Relaxed structures from a DFT study of SiH3 adsorbed on Si-terminated Mo3Si(110) precovered with 3.7 N(CH3)2 per nm²

They can include metastable forms and reference structures, such as a clean host or a free molecule. Learned potentials proposed many of the starting structures, and made any amorphous part.

A slab (C10H33Mo48N5Si25), relaxed in rev-vdW-DF2 with the first 32 atoms held:
121
Lattice="11.9807 0 0 -3.9936 11.2955 0 0 0 22.5" pbc="T T F"
Si 5.99 0 6
Si 9.984 1.412 6
Si 1.997 2.824 6
Si 5.99 4.236 6
Si -1.997 5.648 6
Si 1.997 7.06 6
Si 5.99 8.472 6
Si -1.997 9.884 6
Mo 0.499 0.706 6.865
Mo 3.494 0.706 6.865
Mo -0.499 3.53 6.865
Mo 8.486 3.53 6.865
Mo 4.493 6.354 6.865
Mo 7.488 6.354 6.865
Mo 0.499 9.178 6.865
Mo 3.494 9.178 6.865
Mo 7.987 0.706 7.729
Mo 5.99 2.118 7.729
Mo 3.994 3.53 7.729
Mo 1.997 4.942 7.729
Mo 0 6.354 7.729
Mo -1.997 7.766 7.729
Mo 7.987 9.178 7.729
Mo 5.99 10.589 7.729
Mo 1.498 2.118 8.594
Mo 10.483 2.118 8.594
Mo 6.489 4.942 8.594
Mo 9.485 4.942 8.594
Mo 2.496 7.766 8.594
Mo 5.491 7.766 8.594
Mo -1.498 10.589 8.594
Mo 1.498 10.589 8.594
Si 3.999 1.407 9.419
Si -0.014 4.243 9.415
Si 7.982 7.054 9.446
Si 0.011 8.49 9.433
Si 4.003 9.862 9.435
Si -3.989 11.286 9.414
Si 7.972 2.819 9.451
Si 3.991 5.652 9.474
Mo 9.412 0.624 10.292
Mo 6.538 0.764 10.337
Mo 5.442 3.48 10.338
Mo 2.537 3.6 10.32
Mo 1.443 6.293 10.332
Mo -1.468 6.472 10.293
Mo -2.52 9.061 10.334
Mo 6.607 9.213 10.345
Mo 1.995 0.724 11.099
Mo -0.015 2.106 11.105
Mo 9.956 3.512 11.117
Mo 7.979 4.972 11.14
Mo 2.009 9.196 11.148
Mo 5.99 6.351 11.181
Mo 3.998 7.778 11.157
Mo 0.021 10.593 11.166
Mo 4.377 2.028 11.993
Mo 0.392 4.795 11.963
Mo 7.586 10.762 12.005
Mo 7.513 2.212 12.125
Mo 4.46 10.523 12.061
Mo 3.511 4.956 12.168
Mo -0.399 7.882 12.194
Mo 8.53 7.713 12.406
Si -1.927 5.662 12.613
Si -2.043 9.909 12.644
Si 9.903 1.354 12.669
Si 1.97 7.068 12.713
Si 5.981 8.519 12.707
Si 6 0.045 12.83
Si 1.978 2.841 12.838
Si 5.945 4.212 12.774
H -0.241 7.742 14.028
N 6.815 3.329 14.168
N 2.634 6.178 14.16
N 6.969 8.208 14.222
H 8.614 4.451 14.259
H 4.381 7.324 14.346
Si -1.864 7.737 14.4
N 1.595 2.332 14.497
H 0.796 5.168 14.486
H 6.525 6.157 14.45
H 7.332 10.286 14.541
N 2.072 10.876 14.535
H 5.016 2.316 14.639
H -0.286 3.283 14.576
H 0.051 10.317 14.645
H 3.346 1.188 14.662
H 4.137 11.268 14.725
C 7.973 3.849 14.913
H 1.861 0.293 15.043
H -0.322 1.552 14.983
C 3.679 6.778 14.986
C 2.358 1.286 15.136
C 0.282 2.485 15.079
C 5.9 2.723 15.147
C 1.663 5.54 15.058
C 6.835 7.012 15.063
C 7.16 9.364 15.118
C 0.969 10.263 15.241
H 8.565 3.003 15.302
H -1.717 6.555 15.344
C 3.323 10.742 15.255
H -1.842 8.893 15.38
H 1.166 9.19 15.449
H 3.615 9.678 15.375
H 4.217 5.982 15.528
H 7.805 6.782 15.535
H 2.127 4.685 15.575
H 6.398 1.905 15.688
H 3.25 7.478 15.729
H 6.258 9.511 15.742
H 7.647 4.466 15.77
H 1.287 6.27 15.8
H 8.029 9.203 15.774
H 5.562 3.486 15.876
H 6.098 7.177 15.868
H 2.499 1.495 16.215
H 0.357 2.727 16.158
H 0.794 10.763 16.217
H 3.245 11.174 16.274

A slab (C10H33Mo48N5Si25), relaxed in rev-vdW-DF2 with the first 32 atoms held:
121
Lattice="11.9807 0 0 -3.9936 11.2955 0 0 0 22.5" pbc="T T F"
Si 5.99 0 6
Si 9.984 1.412 6
Si 1.997 2.824 6
Si 5.99 4.236 6
Si -1.997 5.648 6
Si 1.997 7.06 6
Si 5.99 8.472 6
Si -1.997 9.884 6
Mo 0.499 0.706 6.865
Mo 3.494 0.706 6.865
Mo -0.499 3.53 6.865
Mo 8.486 3.53 6.865
Mo 4.493 6.354 6.865
Mo 7.488 6.354 6.865
Mo 0.499 9.178 6.865
Mo 3.494 9.178 6.865
Mo 7.987 0.706 7.729
Mo 5.99 2.118 7.729
Mo 3.994 3.53 7.729
Mo 1.997 4.942 7.729
Mo 0 6.354 7.729
Mo -1.997 7.766 7.729
Mo 7.987 9.178 7.729
Mo 5.99 10.589 7.729
Mo 1.498 2.118 8.594
Mo 10.483 2.118 8.594
Mo 6.489 4.942 8.594
Mo 9.485 4.942 8.594
Mo 2.496 7.766 8.594
Mo 5.491 7.766 8.594
Mo -1.498 10.589 8.594
Mo 1.498 10.589 8.594
Si 4.007 1.402 9.426
Si 7.978 2.823 9.436
Si -0.017 4.242 9.41
Si 7.979 7.062 9.445
Si 0.011 8.489 9.434
Si 4.007 9.869 9.444
Si 7.984 11.285 9.418
Si 3.993 5.653 9.471
Mo 9.403 0.62 10.304
Mo 6.554 0.768 10.335
Mo 5.439 3.481 10.33
Mo 2.533 3.593 10.312
Mo 1.443 6.285 10.322
Mo -1.469 6.474 10.295
Mo -2.524 9.069 10.338
Mo 6.578 9.225 10.362
Mo 1.998 0.724 11.099
Mo -0.013 2.109 11.103
Mo 9.963 3.521 11.11
Mo 7.986 4.987 11.136
Mo 2.008 9.194 11.138
Mo 5.993 6.362 11.185
Mo 3.995 7.772 11.164
Mo 0.02 10.59 11.182
Mo 4.389 2.046 12.005
Mo 0.39 4.779 11.962
Mo 7.573 10.769 12.014
Mo 7.543 2.282 12.082
Mo 4.396 10.446 12.146
Mo 3.503 4.924 12.157
Mo -0.386 7.877 12.187
Mo 8.537 7.725 12.417
Si -1.92 5.668 12.619
Si -2.046 9.914 12.648
Si 9.898 1.346 12.65
Si 1.981 7.028 12.692
Si 5.972 8.533 12.749
Si 6.033 0.133 12.767
Si 1.98 2.817 12.844
Si 5.956 4.234 12.762
H -0.206 7.763 14.022
N 2.642 6.1 14.133
N 6.773 3.432 14.22
N 6.995 8.208 14.24
H 2.008 8.919 14.238
N 3.075 10.749 14.162
H 8.542 4.598 14.307
H 4.434 7.171 14.329
Si -1.829 7.777 14.402
N 1.629 2.276 14.5
H 0.759 5.175 14.475
H 6.593 6.155 14.451
H 3.368 1.092 14.616
H -0.257 3.215 14.606
H 7.313 10.292 14.568
H 8.029 1.259 14.714
H 5.028 2.318 14.688
C 3.773 6.546 14.941
C 2.505 9.623 14.913
H 1.878 0.236 15.049
H -0.275 1.485 15.017
C 7.919 3.977 14.963
C 1.658 5.486 15.035
C 2.397 1.219 15.12
C 0.322 2.422 15.103
C 6.87 7.012 15.076
C 7.19 9.358 15.14
C 7.745 0.299 15.156
C 5.804 2.906 15.197
H 4.333 5.668 15.302
H 8.543 3.155 15.354
H -1.69 6.605 15.361
H -1.777 8.947 15.366
H 2.089 4.596 15.519
H 3.305 9.11 15.467
H 4.669 11.089 15.502
H 7.833 6.803 15.569
H 1.756 9.988 15.643
H 5.308 3.735 15.738
H 7.584 4.581 15.824
H 1.338 6.216 15.803
H 3.436 7.12 15.825
H 8.085 9.214 15.763
H 6.308 9.471 15.799
H 6.304 2.272 15.94
H 6.109 7.156 15.865
H 7.095 0.461 16.034
H 2.574 1.431 16.194
H 0.41 2.667 16.18

A slab (C10H33Mo48N5Si25), relaxed in rev-vdW-DF2 with the first 32 atoms held:
121
Lattice="11.9807 0 0 -3.9936 11.2955 0 0 0 22.5" pbc="T T F"
Si 5.99 0 6
Si 9.984 1.412 6
Si 1.997 2.824 6
Si 5.99 4.236 6
Si -1.997 5.648 6
Si 1.997 7.06 6
Si 5.99 8.472 6
Si -1.997 9.884 6
Mo 0.499 0.706 6.865
Mo 3.494 0.706 6.865
Mo -0.499 3.53 6.865
Mo 8.486 3.53 6.865
Mo 4.493 6.354 6.865
Mo 7.488 6.354 6.865
Mo 0.499 9.178 6.865
Mo 3.494 9.178 6.865
Mo 7.987 0.706 7.729
Mo 5.99 2.118 7.729
Mo 3.994 3.53 7.729
Mo 1.997 4.942 7.729
Mo 0 6.354 7.729
Mo -1.997 7.766 7.729
Mo 7.987 9.178 7.729
Mo 5.99 10.589 7.729
Mo 1.498 2.118 8.594
Mo 10.483 2.118 8.594
Mo 6.489 4.942 8.594
Mo 9.485 4.942 8.594
Mo 2.496 7.766 8.594
Mo 5.491 7.766 8.594
Mo -1.498 10.589 8.594
Mo 1.498 10.589 8.594
Si 11.972 0.013 9.44
Si 3.998 1.408 9.426
Si 7.995 2.841 9.441
Si -0.005 4.242 9.448
Si 0.01 8.48 9.421
Si 4.003 5.651 9.46
Si 7.979 7.062 9.454
Si 3.989 9.871 9.455
Mo 9.412 0.655 10.287
Mo 6.588 0.769 10.293
Mo 5.45 3.457 10.331
Mo 2.517 3.596 10.334
Mo 1.456 6.29 10.322
Mo -1.447 6.42 10.315
Mo -2.543 9.122 10.312
Mo 6.507 9.256 10.34
Mo 1.985 0.71 11.136
Mo 9.975 3.534 11.144
Mo 1.993 9.178 11.147
Mo -0.018 10.6 11.118
Mo 0.003 2.13 11.168
Mo 7.987 4.954 11.161
Mo 6 6.364 11.191
Mo 4.026 7.754 11.161
Mo 4.372 2.029 11.993
Mo 8.474 7.734 12.046
Mo -0.443 7.894 11.976
Mo 7.547 10.664 12.018
Mo 7.556 2.252 12.129
Mo 0.418 4.839 12.111
Mo 3.502 4.929 12.095
Mo 4.382 10.444 12.214
Si 6.014 0.131 12.602
Si 9.907 1.304 12.66
Si -1.975 5.732 12.733
Si 1.936 6.942 12.697
Si 5.923 4.185 12.753
Si -2.012 9.863 12.821
Si 1.973 2.85 12.891
Si 6.084 8.518 12.868
Si 3.091 8.933 13.764
H 4.268 10.332 13.997
N 6.746 3.241 14.139
N -0.821 5.266 14.114
H 10.643 3.222 14.317
H 8.434 4.487 14.333
H 0.749 0.69 14.399
H 0.137 11.043 14.415
H 4.967 2.137 14.532
H 6.175 6.113 14.487
H -0.407 7.322 14.52
N -1.54 9.786 14.53
N 1.905 2.43 14.617
N 6.281 8.198 14.603
H 3.806 7.991 14.684
H 2.014 9.463 14.666
C -0.979 4.058 14.931
C 5.878 2.479 15.049
C 7.817 3.826 14.953
C -0.403 6.343 15.027
H 8.851 8.486 15
H 3.172 4.024 15.145
H 6.559 10.233 15.085
C 1.043 1.409 15.177
C 6.163 6.906 15.245
C -0.439 10.482 15.161
H 6.411 1.588 15.426
H 8.443 3.016 15.359
H -0.003 3.798 15.353
H 0.62 6.154 15.396
C -2.383 9.119 15.504
H 0.115 1.824 15.619
C 2.54 3.259 15.624
C 6.249 9.29 15.56
H 0.241 9.765 15.659
H 10.301 4.237 15.766
H 7.402 4.408 15.797
H 5.222 6.815 15.826
H 5.578 3.112 15.904
H -1.095 6.39 15.886
H 7.008 6.746 15.943
H -0.79 11.188 15.937
H 1.56 0.865 15.985
H 5.231 9.437 15.976
H -2.918 9.855 16.136
H -1.775 8.491 16.179
H 3.173 2.648 16.296
H 1.801 3.783 16.265
H 6.926 9.076 16.405

A slab (C10H33Mo48N5Si25), relaxed in rev-vdW-DF2 with the first 32 atoms held:
121
Lattice="11.9807 0 0 -3.9936 11.2955 0 0 0 22.5" pbc="T T F"
Si 5.99 0 6
Si 9.984 1.412 6
Si 1.997 2.824 6
Si 5.99 4.236 6
Si -1.997 5.648 6
Si 1.997 7.06 6
Si 5.99 8.472 6
Si -1.997 9.884 6
Mo 0.499 0.706 6.865
Mo 3.494 0.706 6.865
Mo -0.499 3.53 6.865
Mo 8.486 3.53 6.865
Mo 4.493 6.354 6.865
Mo 7.488 6.354 6.865
Mo 0.499 9.178 6.865
Mo 3.494 9.178 6.865
Mo 7.987 0.706 7.729
Mo 5.99 2.118 7.729
Mo 3.994 3.53 7.729
Mo 1.997 4.942 7.729
Mo 0 6.354 7.729
Mo -1.997 7.766 7.729
Mo 7.987 9.178 7.729
Mo 5.99 10.589 7.729
Mo 1.498 2.118 8.594
Mo 10.483 2.118 8.594
Mo 6.489 4.942 8.594
Mo 9.485 4.942 8.594
Mo 2.496 7.766 8.594
Mo 5.491 7.766 8.594
Mo -1.498 10.589 8.594
Mo 1.498 10.589 8.594
Si 3.983 1.403 9.434
Si 7.981 2.837 9.441
Si 0.004 4.218 9.429
Si 3.991 5.643 9.428
Si 7.996 7.054 9.434
Si 0.018 8.468 9.437
Si 3.98 9.902 9.44
Si 7.983 11.294 9.432
Mo 9.403 0.674 10.346
Mo 6.51 0.853 10.315
Mo 5.445 3.455 10.325
Mo 2.574 3.586 10.341
Mo 1.471 6.263 10.342
Mo -1.432 6.421 10.295
Mo -2.513 9.103 10.332
Mo 6.539 9.235 10.312
Mo 1.988 0.668 11.145
Mo -0.028 2.083 11.115
Mo 7.99 4.935 11.142
Mo 5.983 6.371 11.124
Mo 4.012 7.782 11.147
Mo 2 9.183 11.12
Mo 9.962 3.494 11.173
Mo -0.022 10.562 11.161
Mo 0.389 4.785 11.984
Mo 8.453 7.699 12.027
Mo 4.469 10.521 12.031
Mo 7.537 10.607 12.002
Mo -0.426 7.851 12.101
Mo 4.414 1.97 12.2
Mo 3.569 5.124 12.231
Mo 7.582 2.299 12.328
Si 6.066 0.056 12.616
Si 1.949 2.851 12.686
Si 5.953 4.237 12.66
Si -1.948 5.73 12.666
Si 2.001 7.086 12.729
Si 6.064 8.502 12.848
Si 10.025 1.301 12.874
Si -2.02 9.824 12.874
H 4.567 1.941 14.004
H 3.33 5.251 13.998
Si 3.827 3.508 14.082
N 0.906 7.494 14.149
H 1.44 9.538 14.302
N 7.749 2.286 14.357
H -0.988 3.475 14.45
H 8.424 4.291 14.45
N 10.625 1.405 14.527
H 0.515 5.437 14.531
H 2.662 0.768 14.552
H 7.371 6.721 14.629
N 5.796 8.117 14.553
N -2.088 10.114 14.621
H 4.09 9.333 14.711
H 7.767 0.248 14.87
C 1.099 8.716 14.944
H -2.862 8.193 14.969
H 6.352 10.65 14.954
C -0.806 2.612 15.106
C 7.908 3.542 15.066
C 0.572 6.397 15.07
H 5.798 6.085 15.175
C 6.45 6.986 15.175
H 3.824 7.628 15.163
C 4.557 8.465 15.206
C 7.436 1.216 15.279
H 0.291 2.528 15.262
H 6.914 3.965 15.344
C -1.52 11.268 15.284
C 10.685 0.279 15.441
H 0.144 9.005 15.402
H 6.341 1.14 15.455
H -0.408 6.579 15.542
C -2.56 9.089 15.532
H 3.875 3.531 15.572
H 1.84 8.552 15.748
H 11.719 0.118 15.792
H -0.557 11.033 15.787
H 1.345 6.308 15.857
H 8.482 3.393 15.999
H 1.79 0.367 16.059
H 10.713 2.819 16.093
H 8.55 9.434 16.121
H 6.717 7.214 16.225
H 10.056 0.459 16.337
H 7.923 1.381 16.257
H 4.725 8.717 16.271
H -1.771 8.789 16.252

A slab (C10H30Mo48N5Si24), relaxed in rev-vdW-DF2 with the first 32 atoms held:
117
Lattice="11.9807 0 0 -3.9936 11.2955 0 0 0 22.5" pbc="T T F"
Si 5.99 0 6
Si 9.984 1.412 6
Si 1.997 2.824 6
Si 5.99 4.236 6
Si -1.997 5.648 6
Si 1.997 7.06 6
Si 5.99 8.472 6
Si -1.997 9.884 6
Mo 0.499 0.706 6.865
Mo 3.494 0.706 6.865
Mo -0.499 3.53 6.865
Mo 8.486 3.53 6.865
Mo 4.493 6.354 6.865
Mo 7.488 6.354 6.865
Mo 0.499 9.178 6.865
Mo 3.494 9.178 6.865
Mo 7.987 0.706 7.729
Mo 5.99 2.118 7.729
Mo 3.994 3.53 7.729
Mo 1.997 4.942 7.729
Mo 0 6.354 7.729
Mo -1.997 7.766 7.729
Mo 7.987 9.178 7.729
Mo 5.99 10.589 7.729
Mo 1.498 2.118 8.594
Mo 10.483 2.118 8.594
Mo 6.489 4.942 8.594
Mo 9.485 4.942 8.594
Mo 2.496 7.766 8.594
Mo 5.491 7.766 8.594
Mo -1.498 10.589 8.594
Mo 1.498 10.589 8.594
Si -0.002 0.002 9.412
Si 3.993 1.406 9.425
Si -0.011 4.24 9.424
Si 7.979 7.058 9.44
Si 0.015 8.487 9.438
Si 3.989 9.866 9.439
Si 7.978 2.82 9.464
Si 3.994 5.643 9.472
Mo 9.409 0.637 10.303
Mo 6.534 0.756 10.338
Mo 5.445 3.472 10.337
Mo 2.54 3.595 10.328
Mo 1.465 6.278 10.335
Mo -1.454 6.46 10.306
Mo -2.539 9.089 10.306
Mo 6.56 9.242 10.337
Mo 1.987 0.709 11.11
Mo -0.01 2.113 11.116
Mo 9.966 3.537 11.148
Mo 7.989 4.968 11.139
Mo 5.984 6.352 11.168
Mo 3.998 7.771 11.154
Mo 1.995 9.176 11.154
Mo 0.009 10.589 11.154
Mo 4.378 2.022 11.999
Mo 0.42 4.82 11.989
Mo 7.581 10.752 11.999
Mo 7.507 2.179 12.136
Mo 8.417 7.705 12.147
Mo -0.44 7.834 12.106
Mo 4.463 10.53 12.075
Mo 3.531 4.956 12.171
Si 9.913 1.357 12.679
Si -1.937 5.741 12.67
Si 1.97 7.043 12.737
Si 6 8.523 12.724
Si -2.041 9.825 12.656
Si 5.981 0.023 12.831
Si 1.979 2.825 12.845
Si 5.956 4.205 12.765
N 7.168 8.156 14.14
N 6.811 3.304 14.162
N 2.734 6.157 14.164
H 8.652 4.352 14.26
H 4.495 7.301 14.305
H 6.736 6.106 14.357
N 1.623 2.313 14.509
H 7.493 10.238 14.482
N 1.99 10.83 14.538
H 3.35 1.122 14.642
H 4.977 2.348 14.625
H -0.244 3.288 14.608
H 0.919 5.136 14.56
H -0.002 10.157 14.555
H 8.004 0.058 14.848
C 7.981 3.783 14.914
H -0.298 1.563 15.027
C 3.808 6.753 14.96
C 7.09 6.946 14.966
C 7.499 9.279 15.029
H 1.85 0.271 15.056
C 2.375 1.25 15.135
C 0.32 2.487 15.11
C 5.876 2.718 15.135
C 1.808 5.5 15.097
H 1.175 8.953 15.128
C 0.929 10.041 15.124
H 8.535 2.916 15.313
H 3.603 9.674 15.317
C 3.227 10.718 15.292
H 8.093 6.711 15.357
H 4.362 5.955 15.482
H 8.506 9.143 15.459
H 2.297 4.637 15.576
H 6.344 1.877 15.666
H 3.402 7.45 15.72
H 7.671 4.416 15.766
H 6.406 7.09 15.824
H 6.755 9.351 15.846
H 5.566 3.485 15.872
H 1.469 6.216 15.87
H 2.546 1.46 16.209
H 0.412 2.735 16.186
H 0.749 10.347 16.174
H 3.076 11.036 16.344
